am-InGaZnO4, In atom (with a share of the trapped electrons; neighbours O at 2.12, 2.18, 2.26 and 2.31 Å; nearest metal In at 2.84 Å; 2.08 Å from the defect) at an O vacancy (charge 0; the missing O was bonded to 2 In, 1 Ga and 1 Zn; nearest metals In at 2.0 Å, In at 2.1 Å, Ga at 2.4 Å, Zn at 2.4 Å and In at 3.2 Å) by DFT (r2SCAN) (remark: a learned potential made the glass) -> increase in s-electron count within the atomic sphere relative to the same atom without the defect 0.13
α-cristobalite SiO2(101) with 4.9 single silanols per nm², reaction O-Hf(C5H5)(NMe2)2* + OH → O-Hf(C5H5)(NMe2)(OH)* + NMe2 (ligand's substitution by a radical; following O-H* + HfCp(NMe2)3 → O-Hf(C5H5)(NMe2)2* + HNMe2; the grafted Hf is bonded to one O of the surface), 1.63 nm² cell by r2SCAN+rVV10 -> Hf-O bond length of the newly formed bond in the product 1.98 Å
pristine Ru(0001), tetrakis(dimethylamido)hafnium adsorbed on a full inhibitor layer of pyridine (bound by pyridine → pyridine*; 2.5 per nm²), 1.57 nm² cell by transition-state theory on optB88-vdW//r2SCAN+rVV10 (remark: not checked against measurements; with estimated vibrations) -> Arrhenius activation energy of molecular desorption at 250 °C 0.94 eV, lg(k_des/s⁻¹), molecular desorption, T = 150 °C 7.9, lg(k_des/s⁻¹), molecular desorption, T = 250 °C 10.0, lg(k_des/s⁻¹), molecular desorption, T = 350 °C 11.5
monoclinic O2Zr, Sn in an interstitial position (Sn(i)), in the lowest form on its migration path by DFT (r2SCAN) (remark: a rival form or path lies close; not checked against measurements) -> relaxation volume ΔV_rel of the 0 charge state 20.7 Å³
diamond-cubic Ge [Fd-3m], Pt on Ge's site, neutral, 1e20 defects/cm³, 300 K, relaxation-time approximation by r2SCAN + T-matrix and Boltzmann transport (remark: this method missed its lab check; rough, as its electronic state depends on the k-points) -> frequency below which phonons contribute 50% of κL 2.7 THz, MFP at the 50% point of the phonon thermal conductivity accumulation function 47 nm
tBuCOOH adsorbed on amorphous HfO2 with 6.7 OH per nm², coverage 0.84 per nm², reacted: split into C5H9O2 (on Hf) and H (on O), 1 O-H bond opened by RPBE-D3//r2SCAN+rVV10 (remark: not checked against measurements; one small patch, and a learned potential made the glass; other products may be lower) -> ΔE_ads, reactive, from the gas phase (exothermic < 0) -1.18 eV
Al(NMe2)3 adsorbed on bare Mo(110), coverage 0.89 per nm², intact by r2SCAN+rVV10 (remark: some Bader basins are ill defined) -> net QTAIM charge of the adsorbate -0.30 e
RuSi [No. 221], V_Si–B complex, B next to 4 Ru and 1 Si by DFT (r2SCAN) -> energy quantum of the softest of the three localised boron vibrations with the host held fixed 47 meV, B vibrational energy ħω (middle of three modes, frozen host lattice) 69 meV, highest of the three localised-mode energies of boron (frozen host) 69 meV
reaction AlH3* + CuI* → AlH3I* + Cu* on the Al-terminated θ-CuAl2(001) surface by harmonic transition-state theory on rev-vdW-DF2 (remark: this method missed its lab check on barriers; the surface itself rearranges) -> base-10 logarithm of the per-site reverse rate constant in s⁻¹ at 300 °C and unit coverages 9.2
3R-MoS2 [No. 160], In on the Mo site (In(Mo)) by hybrid DFT (HSE06) (remark: a charge may not be stable; not checked against measurements) -> (−2/−3) defect level above the top of the valence band 1.26 eV, (−2/−3) defect level below the bottom of the conduction band 0.08 eV
the gas-phase ion-pair formation e⁻ + AlH2(OH) → AlH(OH)⁺ + H⁻ + e⁻ by ωB97M-V//ωB97X-D3(BJ) (remark: not checked against measurements) -> thermodynamic threshold energy at 0 K 9.82 eV
cyclo[CCHCHCCHCH]* → CHCHCCHCHC* on W(110) by rev-vdW-DF2 (remark: this method missed its lab check) -> reaction barrier measured from the adsorbed reactant 0.71 eV